Crystal, Symmetry, Case, Method, Remark, Result
tetragonal AgCu2SbSe4, I-42m, interstitial Ni, "r2SCAN, against HSE06's band edges", -, "depth of the donor charge transition level from the CBM 0.04 eV; ionization energy of the deepest defect level, measured from the nearer band edge 0.04 eV"
trigonal Ca7Cu16MnS16, P-3m1, -, r2SCAN, -, ρ_calc 4.59 g/cc; energy relative to the most stable decomposition products 28 meV atom⁻¹; cohesive energy Ec 4.21 eV per atom
trigonal Li2SrSiO4, P3_121, (10-14)-oriented surface, r2SCAN, -, surface energy γ 1.1 J m⁻²
La2Zn5Al, Cmcm, -, r2SCAN+rVV10, -, total magnetic moment per atom 0.0 μB/atom
FeGeSi30, P1, "(001) surface, no spin", r2SCAN, -, surface energy γ 1.4 J m⁻²
trigonal CeCuAsH, P-3m1, (0001)-oriented surface, r2SCAN, -, surface energy γ 1.3 J m⁻²
hexagonal CaHoCd4, P6/mmm, -, r2SCAN, 4f moments left out, total magnetic moment per atom 0.0 μB/atom
rutile (TiO2), -, -, r2SCAN+U+rVV10, -, total magnetic moment per atom 0.0 μB/atom
orthorhombic Au3Pb2, Fdd2, -, r2SCAN+rVV10, -, ρ_calc 14.94 g/cc; energy relative to the most stable decomposition products 16 meV atom⁻¹; cohesive energy Ec 3.57 eV per atom; electronic DOS g(EF) 0.34 per eV per atom
monoclinic Ba8FeNb7O28, Cm, -, r2SCAN, -, ρ_calc 4.23 g/cc; energy relative to the most stable decomposition products 115 meV atom⁻¹; cohesive energy Ec 6.24 eV per atom
triclinic KAg3Te2, P-1, -, r2SCAN+rVV10, -, theoretical smallest valence-to-conduction band separation at the same k-point 0.64 eV
Cs3HTe2, P21/c, -, HSE06, -, theoretical VBM–CBM gap 2.7 eV